First-principles data

Task: estimate the PBEsol + non-self-consistent spin-orbit coupling on rescaled r2SCAN geometries result for a freestanding NW (wire axis ∥ [100], D = 0.81 nm) of OsSi [Pm3̄m] (12-atom Os₆Si₆ repeat unit, axial transport at 300 K) (remark: not checked against measurements; functionals differ widely on its moments; its moments gain little, and may vanish with more k-points).
Answer: ballistic conductance 3.96 G₀, Sharvin conductance per unit cross section G_Sh/A 0.592 ×10¹⁵ S/m², (G_bal/A)/(G_bal/A)_bulk 1.67 and conductivity ratio σ/σ_bulk assuming equal, constant relaxation times 0.548

Task: estimate the PBEsol on r2SCAN geometries result for Fe on Si's site in Ni2Si [Pnma] (remark: not checked against measurements).
Answer: defect formation energy of dissolved Fe, chemical potentials fixed by bulk Fe and bulk Si 1.98 eV

Task: estimate the rev-vdW-DF2 result for H transfer to the surface (SiHI₂* → SiI₂* + H*) on the Si-terminated Mo₃Si(110) slab with a preadsorbed Cl layer of 4.4 atoms nm⁻² (in-plane cell area 1.35 nm²) (remark: not checked against measurements; the layer rearranges into a higher form than its reference, and a lower one may exist).
Answer: Δ_rE for separately adsorbed species 0.18 eV

Q: What does transition-state theory on HSE06-D3(BJ)//r2SCAN+rVV10 give for the reaction PH2* → PH* + H* (decomposition of an adsorbed fragment; the group's H moves to a surface Al atom that is two bonds from its site, and its P atom bonds to a surface As atom that is three or more bonds from its site) at two bonded surface atoms (Al-PH2 and As-H) on (110)-oriented AlAs surface, otherwise free of adsorbates (in-plane supercell area of 1.36 nm²) (remark: r2SCAN+rVV10 missed its lab check on barriers; a lower path may exist)?
A: The log10 of the barrier-crossing rate constant (k in s⁻¹) at 400 °C is 0.2, the log10 of the barrier-crossing rate constant (k in s⁻¹) at 550 °C is 2.3 and the log10 of the barrier-crossing rate constant (k in s⁻¹) at 700 °C is 3.8.

Q: What does ωB97M-V//ωB97X-D3(BJ) give for the formation of IrH(SiHCl₂)Cl₃ from IrCl₃ and SiH₂Cl₂ by gas-phase oxidative addition (remark: this method missed its lab check on transition metals' reaction enthalpies; a species has a lower, rearranged form; strong spin-orbit coupling is left out; a species is a high-lying triplet, not what would really form)?
A: The H(products) − H(reactants) at 298 K is -94.2 kJ/mol, the reaction free energy ΔG at 100 °C and 1 bar is -31.2 kJ/mol, the reaction free energy ΔG at 200 °C and 1 bar is -13.7 kJ/mol, the reaction free energy ΔG at 300 °C and 1 bar is 3.7 kJ/mol and the reaction free energy ΔG at 400 °C and 1 bar is 21.0 kJ/mol.

Task: estimate the rev-vdW-DF2//r2SCAN+rVV10 result for the reaction O-H* + SiH3(NiPr2) → O-SiH3* + HNiPr2 (first ligand exchange) on OH-terminated 4H-SiC(0001) (one OH per surface Si) (A = 0.98 nm² per surface cell) (remark: r2SCAN+rVV10 missed its lab check on barriers; a higher saddle may lie on the way; a lower path may exist; on the hexagonally stacked one of this polytype's two terraces).
Answer: activation energy from the adsorbed state 0.59 eV and ΔE_TS with reactants at infinite separation as reference 0.15 eV

Q: What does HSE06 ΔSCF on r2SCAN+rVV10 geometries give for a C atom (bonded to 3 H and C; C-C 1.54 Å; one of 2 alike) of intact adsorbed AlEt3 on fluorinated monoclinic HfO2(-111), with 18.3 F per nm² (coverage 0.76 per nm²) (remark: not checked against measurements; the surface is metastable, as it has a lower form; partly dissociated, with a bond stretched by over 18%; a bond of the surface opens)?
A: The C 1s CLS (zero at C attached to 3 H and C in gas-phase AlEt3) is 0.00 eV.

Q: What does LC-ωPBE-D3(BJ)/SMD//B3LYP-D4 give for the aqueous cleavage of the Si-C bond of Si(OH)2F-CH2SiH3 (a cluster model of SiC or SiCO) by NH2O⁻ (3 further explicit waters, etchant at 1 mol/L, associative path) (remark: this method missed its lab check; B3LYP-D4 and ωB97M-V disagree, so the saddle may be misplaced)?
A: The Gibbs free energy barrier at 25 °C (largest rise from the reactants or any preceding minimum) is 143.7 kJ/mol and the per-bond log10 TST rate (rate in s⁻¹) for 1 M etchant at T = 25 °C is -12.4.